Calculated properties

- rhombohedral LiAgPb₂I₆ [R3], at 8 GPa: DSH calculated lowest direct band-gap energy E_dir 3.688 eV
- tetragonal Co₃ZnAl₂ [P4/mmm]: HSE12 N(E) within ~0.2 eV of EF 0.176 states/eV per atom, Voigt–Reuss–Hill shear modulus 136.4 GPa, polycrystalline Young's modulus (Hill) 331.4 GPa, C11 352.1 GPa, C12 116.9 GPa, C13 120.2 GPa